{"formula": "RhV2S4Se2", "sg": "P3m1, No. 156", "xc": "rev-vdW-DF2", "magnetization M [μ_B/atom]": 0.15}